DFT results

crystal & space group & case & functional & remark & result \\
\hline
Y2NiZn & Fm-3m, No. 225 & - & LDA & - & Poisson's ratio (Hill average) 0.337 \\
Cu2In & Cmcm, No. 63 & (001) facet, slab thickness = 10.7 Å & BEEF-vdW & doubtful: it includes the strain energy of another functional's geometry & surface energy 0.7 J/m2 \\
Sr2CaI6 & - & selenium on the iodine site (Se_I) (next to 2 Ca and 1 Sr) in a sheet, sublattice concentration 1/18 & r2SCAN+rVV10 & - & electron affinity 5.3 eV \\
Sc2ZrZn & P4/mmm & (110) surface, 9.0 Å film & HSE06 & - & work function 3.4 eV \\
K5H3F2 & C2/m, No. 12 & (100) facet, slab thickness = 11.1 Å & r2SCAN & - & ionization energy 3.0 eV \\
YZn12 & C2/m, No. 12 & gold on the zinc site (Au_Zn) (site 3 of 3), sublattice concentration 1/24 & HSE06 & - & density of states within about 0.4 eV of the Fermi level 0.207 states/eV per atom \\
NbAs (niobium arsenide) & I41md, No. 109 & platinum on the arsenic site (Pt_As), sublattice concentration 1/18 & SevenNet-0+D3(BJ) (machine-learned potential) & - & substitution energy 1.4 eV \\
HgZn2Se2Te & P3m1, No. 156 & - & SOGGA & - & calculated gap between filled and empty levels 0.000 eV \\
CaSi2 (calcium disilicide) & I41/amd, No. 141 & strontium on the calcium site (Sr_Ca), sublattice concentration 1/18 & MS-PBEl & - & density of states within about 0.4 eV of the Fermi level 0.267 states/eV per atom \\
Y8FeGa2 & C2/m, No. 12 & - & SG4 & - & density of states within about 0.4 eV of the Fermi level 1.009 states/eV per atom \\
TaNb2Rh3 & P4/mmm, No. 123 & tungsten on the tantalum site (W_Ta), sublattice concentration 1/4 & r2SCAN & - & density of states within about 0.4 eV of the Fermi level 0.754 states/eV per atom \\
ordered Ba0.25Ca0.75Se & P4/mmm, No. 123 & - & MACE-MPA-0 (machine-learned potential) & - & formation energy -2.0 eV/atom \\
RhZnSn & F-43m, No. 216 & - & PBEsol+DMFT & - & largest lasting moment of a d shell in the paramagnet 0.039 μB; largest instantaneous moment of a d shell 1.070 μB; mass enhancement of the quasiparticles 1.051 \\
MgTaRuCo & F-43m, No. 216 & neutral tantalum vacancy (V_Ta), 32-atom host supercell & rVV10 & - & density of states within about 0.4 eV of the Fermi level 0.587 states/eV per atom \\
RuNi4 & Immm & (001) surface, 18.6 Å film & PBEsol & - & density of states within about 0.2 eV of the Fermi level 1.473 states/eV per atom \\
Cd3SSe2 & Cc, No. 9 & arsenic on the sulfur site (As_S), sublattice concentration 1/6 & r2SCAN+D3(BJ) & doubtful: it includes the strain energy of another functional's geometry & substitution energy 2.6 eV \\
AgBC4PN3 & R3m & - & MVS & doubtful & mean electron effective mass 3.51 m_e \\
Ga2Ge2O7 & C2/m, No. 12 & indium on the germanium site (In_Ge), sublattice concentration 1/6 & PBEsol & - & net spin moment of the cell 1 μB; largest spin moment on one atom 0.128 μB \\
FrK2As & Fm-3m, No. 225 & (110) facet, slab thickness = 8.8 Å & r2SCAN+D4 & - & electron affinity 2.3 eV \\
Mo4Ni3 & Cmmm, No. 65 & titanium on the molybdenum site (Ti_Mo) (15-fold site), sublattice concentration 1/16 & PBEsol & - & density of states within about 0.4 eV of the Fermi level 1.123 states/eV per atom \\
Ca4As7P & Cm & - & PBEsol & - & shear modulus (Hill average) 26.51 GPa; Young's modulus (Hill average) 67.70 GPa; highest zone-centre vibration of the computed cell 272.2 cm⁻¹; energy of mixing from CaAs2 and CaP2 in the P21/m structure 4.855 meV/atom; Poisson's ratio (Hill average) 0.277; longitudinal speed of sound in a polycrystal 4.333 km/s \\
Pt2Cu & R-3m & - & MEAM (force field) & - & volume 14 Å³/atom \\
TbHO2 & P21/m & (010) surface, 7.3 Å film & HSE06 & - & ionization energy 4.7 eV \\
Cs2MoO2S2 & C2/c, No. 15 & (001) facet, slab thickness = 4.4 Å & SG4 & - & electron affinity 2.4 eV \\
ScHf4Rh5 & P4/mmm & (101) surface, 9.5 Å film & r2SCAN & - & mean distance to the nearest neighbour 2.651 Å; distance between the film's outermost nuclei 8.716 Å; shortest distance between two atoms 2.584 Å \\
CrRu5 & Cm, No. 8 & (010) facet, slab thickness = 6.7 Å & PBEsol & doubtful & surface energy 3.6 J/m2 \\
BaV2F6 & P-31m, No. 162 & (10-11) facet, slab thickness = 14.3 Å & PBEsol & not the ground state & calculated band gap 0.5 eV \\
MoNi2Si2 & P4/mbm, No. 127 & neutral silicon vacancy (V_Si), 30-atom host supercell & PBEsol & - & density of states within about 0.4 eV of the Fermi level 0.571 states/eV per atom \\
Cu2HgIn2S5 & Cm, No. 8 & - & r2SCAN & - & lattice constant a 20.69 Å; lattice constant b 3.967 Å; lattice constant c 5.593 Å; density 5.385 g/cm³; mean distance to the nearest neighbour 2.359 Å; β of the conventional cell 105.4 ° \\
Ca2Au3Sn2 & C2/m, No. 12 & neutral calcium vacancy (V_Ca) (next to 6 Au, 2 Ca and 6 Sn), 42-atom host supercell & r2SCAN & - & mean outward shift of the defect site's first shell of neighbours -0.043 Å; largest shift of a host atom 0.260 Å \\
Cu2AlBS4 & I-4, No. 82 & zinc on the aluminum site (Zn_Al), sublattice concentration 1/4 & PBEsol & - & substitution energy 1.3 eV \\
Sr2Pb & Pnma & (001) surface, 10.1 Å film & PBEsol & - & surface energy 0.6 J/m2 \\